| Crystal | Case | Functional | Remark | Result |
|---|---|---|---|---|
| isolated In atom on free-standing monolayer h-BN with a 55-77 Stone-Wales defect | in its adsorbed configuration, reached from the upper face | r²SCAN+rVV10 | the atom heals the defect | Bader charge on the In atom 0.06 e; In magnetic moment (Hirshfeld) 0.81 μB; total spin magnetic moment 1 μB; closest In–N distance 2.98 Å; closest In–B distance 3.27 Å |
| β-Si3N4(0001) (6.0 NH2/nm², 6.0 NH/nm²) | surface N atom (bonded to 3 H and Si; donating an H bond to N, donating an H bond to O; level with the adsorbate-free surface's top heavy atom) beside reacted CF3COOH (split into C2F3O2 (with no bond to the surface) and H (on N)), adsorbed at a surface density of 0.67 × 10¹⁴ per cm² | HSE06 ΔSCF on r²SCAN+rVV10 geometries | its lab check passed, but had no case like this; other products may be lower | N 1s binding energy (referenced to the vacuum level of the adsorbate-free surface, calibrated to one measured line) 404.33 eV; N 1s core-level shift with respect to the substrate line 3.89 eV |